Calculated properties

compound, case, functional, remark, transition level above valence band of amorphous SiO2 (+1/0) [eV], transition level below conduction band of amorphous SiO2 (+1/0) [eV], transition level above valence band of 4H-SiC (-1/-2) [eV], transition level below conduction band of 4H-SiC (-1/-2) [eV], transition level above valence band of amorphous SiO2 (-1/-2) [eV], transition level below conduction band of amorphous SiO2 (-1/-2) [eV]
C_Si near the 4H-SiC(11-20)/SiO2 interface, "0.9 Å into 4H-SiC from interface 1, site bonded to 3 C + 1 O", HSE06, one site in one model; one charge is only metastable; this method missed its lab check, 2.13, 5.34, 3.42, -0.28, 5.82, 1.65